Calculated properties

K₂InI₅ in C2, No. 5 by HSE06 hybrid DFT => E_form -1.20 eV/atom
CaMgGe₂Al in I4̄m2, No. 119 by r2SCAN meta-GGA => E_form -0.40 eV/atom
La₄TeSe₃At₄ in Cm, No. 8 by r²SCAN+D3(BJ) => E_form -2.00 eV/atom
Mg₅SSe₄ in R3m, No. 160 by HSE06 hybrid DFT => E_form -1.44 eV/atom
ZrCo₃Al₂ in P4/mmm, No. 123 by r²SCAN+rVV10 => E_form -0.37 eV/atom
Sc₂PdAu in Fm3̄m, No. 225 by DFT (PBEsol) => E_form -0.85 eV/atom
Zn₂SnGePAs₃ in P1, No. 1 by PBEsol+D3(BJ) => E_form -0.10 eV/atom
RhAsTe in P2₁3, No. 198 by PET-MAD-S 1.6 (machine-learned potential) => E_form -0.55 eV/atom